Pt₂La₂SbAs [C2/m]; r²SCAN; density 9.951 g/cc; average nearest-neighbor distance 2.771 Å; a-axis lattice constant 18.32 Å; lattice parameter b 4.458 Å; length of lattice vector c 7.801 Å; conventional unit-cell parameter β 115.1 deg
Mg3Sc4Ta [P4/mmm]; r²SCAN; density 3.991 g/cc; average nearest-neighbor distance 3.109 Å; a-axis lattice constant 3.158 Å; length of lattice vector c 18.09 Å; ⟨d⟩ from the Ta site to its 12 NNs 3.071 Å
AgAl₅Ti₂ [Amm2]; r²SCAN; density 4.441 g/cc; average nearest-neighbor distance 2.750 Å; a-axis lattice constant 4.670 Å; lattice parameter b 5.674 Å; length of lattice vector c 9.553 Å; mean interatomic distance between silver and its 12 nearest neighbouring atoms 2.821 Å
Ti4RhAu7 [C2/m]; r²SCAN; density 13.84 g/cc; average nearest-neighbor distance 2.804 Å; a-axis lattice constant 8.283 Å; lattice parameter b 7.934 Å; length of lattice vector c 6.436 Å; conventional unit-cell parameter β 108.3 deg
Ge₅SnS₄Se₂ [P-3m1]; r²SCAN; density 5.000 g/cc; average nearest-neighbor distance 2.752 Å; a-axis lattice constant 3.914 Å; length of lattice vector c 19.23 Å; ⟨d⟩ from the Ge site to its 6 NNs 2.752 Å
CuScS₂ [R-3m]; HSE06; density 3.260 g/cc; average nearest-neighbor distance 2.254 Å; a-axis lattice constant 3.806 Å; length of lattice vector c 21.03 Å; first-shell ⟨d⟩ at the S site 2.144 Å
Ga₂Al₃P₃Bi₂ [Imm2]; r²SCAN; density 4.970 g/cc; average nearest-neighbor distance 2.447 Å; a-axis lattice constant 4.100 Å; lattice parameter b 20.49 Å; length of lattice vector c 5.815 Å; ⟨d⟩ from the Bi site to its 4 NNs 2.684 Å
Mg4SeTe3 [I-42m]; r²SCAN; density 3.655 g/cc; average nearest-neighbor distance 2.674 Å; a-axis lattice constant 6.338 Å; length of lattice vector c 12.64 Å; ⟨d⟩ from the Mg site to its 4 NNs 2.745 Å
BaSbSi [P-6m2]; r²SCAN; density 4.956 g/cc; average nearest-neighbor distance 3.060 Å; a-axis lattice constant 4.760 Å; length of lattice vector c 4.903 Å; ⟨d⟩ from the Sb site to its 3 NNs 2.748 Å
Au₃ZnY₂Mg₂ [I4mm]; r²SCAN; density 9.013 g/cc; average nearest-neighbor distance 2.913 Å; a-axis lattice constant 4.877 Å; length of lattice vector c 13.67 Å; ⟨d⟩ from the Zn site to its 9 NNs 2.986 Å
Be₃MgP₂N₆ [P1]; r²SCAN; density 3.208 g/cc; average nearest-neighbor distance 1.678 Å; a-axis lattice constant 4.610 Å; lattice parameter b 5.051 Å; length of lattice vector c 5.060 Å; mean interatomic distance between magnesium and its 4 nearest neighbouring atoms 2.045 Å
NbSe₃S₈ [C2]; r2SCAN+D3(BJ); density 3.665 g/cc; average nearest-neighbor distance 2.211 Å; a-axis lattice constant 9.464 Å; lattice parameter b 7.768 Å; length of lattice vector c 7.246 Å; conventional unit-cell parameter β 94.15 deg
ReHfSe₂Te₂ [P-6m2]; rVV10; density 8.280 g/cc; average nearest-neighbor distance 2.743 Å; a-axis lattice constant 3.664 Å; length of lattice vector c 13.42 Å; ⟨d⟩ from the Re site to its 6 NNs 2.603 Å
TiMo7 [Cmmm]; r²SCAN; density 9.580 g/cc; average nearest-neighbor distance 2.716 Å; a-axis lattice constant 6.302 Å; lattice parameter b 8.890 Å; length of lattice vector c 4.452 Å; ⟨d⟩ from the Ti site to its 8 NNs 2.728 Å
In₄GaAs₅ [Cm]; r²SCAN; density 5.502 g/cc; average nearest-neighbor distance 2.570 Å; a-axis lattice constant 14.11 Å; lattice parameter b 4.256 Å; length of lattice vector c 10.43 Å; conventional unit-cell parameter β 119.4 deg
MoCo₂VTa₂ [C2/m]; r²SCAN; density 12.30 g/cc; average nearest-neighbor distance 2.567 Å; a-axis lattice constant 8.437 Å; lattice parameter b 4.996 Å; length of lattice vector c 4.834 Å; conventional unit-cell parameter β 123.9 deg